Calculated properties

Within PBEsol+D3, MgCdHg2S4 in P-4m2, tetragonal (remark: doubtful: it includes the strain energy of another functional's geometry) is found to have a formation energy referenced to the P-4m2 phases of MgCd3S4 and MgHg3S4 of -0.360 meV/atom. Within PBEsol, the (001) surface of HfCrP in Pnma (11.2 Å film) is found to have a total magnetic moment per atom of 0.10 μB/atom. The (100) surface of Nb2Co2In in P4/mbm (10.5 Å film) was studied in vdW-DF (remark: doubtful: it includes the strain energy of another functional's geometry), where its surface formation energy equals 2.02 J/m². Li2AgMnCl6 in P1 was studied in HSE06, where its E_f equals -1.37 eV per atom. TiCo(001) surface in Cmcm, orthorhombic (4.0-Å-thick slab) was studied in HSE06 (remark: doubtful: it includes the strain energy of another functional's geometry), where its surface formation energy equals 2.35 J/m². Within rMS-RPBEl, LaCuCoP2(100) surface in I-4m2, tetragonal (7.9-Å-thick slab) is found to have a WF of 3.68 eV. Sr2Cu2Zn in C2/m, monoclinic was studied in HSE06, where its volume per atom equals 25.8 Å³ per atom. Ti_Y in Y3Fe4Si4 in I-42m, tetragonal (site fraction 1/9) was studied in r2SCAN+SOC, where its density of states N(E) averaged over approximately E_F ± 0.4 eV equals 0.779 states/eV per atom.